Calculated properties

With r2SCAN meta-GGA, we obtain for tetragonal TiSn₂O₆ [P4₂/mnm, #136] a density of 6.10 g/cm³, an energy above competing phases of 33 meV/atom and a cohesive energy of 5.46 eV/atom.
Calculations on tetragonal CuHgSe₂ [I4̄2d, #122] with HSE06 hybrid DFT yield a density of 7.16 g/cm³ and an energy above competing phases of 98 meV/atom.
With r2SCAN+rVV10, we obtain for triclinic InAsSe [P1̄, #2] a density of 5.44 g/cm³, an energy above competing phases of 33 meV/atom, a cohesive energy of 3.23 eV/atom and a states at Fermi level of 0.05 per eV per atom.
With r2SCAN meta-GGA, we obtain for trigonal Sc₃Ir₂Cu [P3̄m1, #164] a density of 9.68 g/cm³, an energy above competing phases of -7 meV/atom, a cohesive energy of 5.91 eV/atom and a states at Fermi level of 0.53 per eV per atom.
Calculations on orthorhombic Ti₂AlGe₃ [Pmmn, #59] with r2SCAN meta-GGA yield a density of 5.92 g/cm³, an energy above competing phases of 31 meV/atom, a cohesive energy of 4.54 eV/atom and a states at Fermi level of 0.34 per eV per atom.
With r2SCAN meta-GGA, we obtain for tetragonal Mn₃Ga₂Al [P4/mmm, #123] a density of 6.50 g/cm³, an energy above competing phases of 2 meV/atom, a cohesive energy of 3.42 eV/atom and a states at Fermi level of 0.34 per eV per atom.
With r2SCAN+rVV10, we obtain for tetragonal MgAl₂GeN₄ [I4̄2m, #121] a density of 3.91 g/cm³, an energy above competing phases of 37 meV/atom and a cohesive energy of 5.27 eV/atom.
Calculations on monoclinic strontium cyanate [Cc, #9] with r2SCAN meta-GGA yield a density of 3.33 g/cm³, an energy above competing phases of -5 meV/atom and a cohesive energy of 5.98 eV/atom.
Calculations on orthorhombic CdAsP [Pna2₁, #33] with r2SCAN meta-GGA yield a density of 4.73 g/cm³, an energy above competing phases of 27 meV/atom and a cohesive energy of 2.59 eV/atom.
With r2SCAN meta-GGA, we obtain for Cd2ZnS3 [Imm2] a density of 4.59 g/cm³, an energy above competing phases of 12 meV/atom and a cohesive energy of 2.93 eV/atom.
Calculations on MnRh4In3 [Im-3m] with r2SCAN meta-GGA yield a density of 10.60 g/cm³, an energy above competing phases of 5 meV/atom, a cohesive energy of 4.56 eV/atom and a states at Fermi level of 0.18 per eV per atom.
Calculations on orthorhombic SrNiAs₂ [Cmcm, #63] with r2SCAN+rVV10 yield a density of 6.24 g/cm³, an energy above competing phases of -9 meV/atom, a cohesive energy of 4.07 eV/atom and a states at Fermi level of 0.32 per eV per atom.
With r2SCAN meta-GGA, we obtain for PrNi [Cmcm] a density of 7.48 g/cm³, an energy above competing phases of -13 meV/atom and a states at Fermi level of 0.77 per eV per atom.
With vdW-DF3-opt2, we obtain for trigonal zirconium(IV) telluride [P3̄m1, #164] a density of 6.50 g/cm³, an energy above competing phases of -50 meV/atom and a states at Fermi level of 0.33 per eV per atom. When ZrTe2 (P-3m1) is measured, the density is 6.38 g/cm³.
With r2SCAN+rVV10, we obtain for orthorhombic Hg₂CdSeS₂ [Imm2, #44] a density of 6.86 g/cm³, an energy above competing phases of 43 meV/atom and a cohesive energy of 2.33 eV/atom.
With r2SCAN meta-GGA, we obtain for antiperovskite Tm₃InN a density of 10.16 g/cm³, an energy above competing phases of -87 meV/atom and a states at Fermi level of 0.37 per eV per atom.
With r2SCAN meta-GGA, we obtain for Pd4GaSn [Pmn21] a density of 10.79 g/cm³, an energy above competing phases of -1 meV/atom, a cohesive energy of 4.34 eV/atom and a states at Fermi level of 0.22 per eV per atom.
Calculations on orthorhombic TiGeO₄ [Cmmm, #65] with r2SCAN meta-GGA yield a density of 5.17 g/cm³, an energy above competing phases of 15 meV/atom and a cohesive energy of 5.88 eV/atom.
Calculations on trigonal InGaTe [P3m1, #156] with HSE06 hybrid DFT yield a density of 6.16 g/cm³ and an energy above competing phases of 131 meV/atom.
Calculations on orthorhombic Al₄GeO₇ [Pmn2₁, #31] with r2SCAN meta-GGA yield a density of 3.04 g/cm³, an energy above competing phases of 163 meV/atom and a cohesive energy of 6.00 eV/atom.
Calculations on beta-lithium orthoarsenate with r2SCAN meta-GGA yield a density of 3.20 g/cm³, an energy above competing phases of -146 meV/atom and a cohesive energy of 4.46 eV/atom. In the lab, it shows a density of 3.07 g/cm³ (orthorhombic, 288 K).
With r2SCAN meta-GGA, we obtain for tetragonal Nb₈In [I4/mmm, #139] a density of 8.58 g/cm³, an energy above competing phases of 27 meV/atom, a cohesive energy of 5.97 eV/atom and a states at Fermi level of 0.98 per eV per atom.
Calculations on orthorhombic Sc₃Ga₄ [Immm, #71] with r2SCAN+rVV10 yield a density of 5.32 g/cm³, an energy above competing phases of 27 meV/atom, a cohesive energy of 4.19 eV/atom and a states at Fermi level of 0.47 per eV per atom.
Calculations on orthorhombic CaIrSn₂ [Cmcm, #63] with r2SCAN meta-GGA yield a density of 8.77 g/cm³, an energy above competing phases of -47 meV/atom, a cohesive energy of 4.53 eV/atom and a states at Fermi level of 0.35 per eV per atom.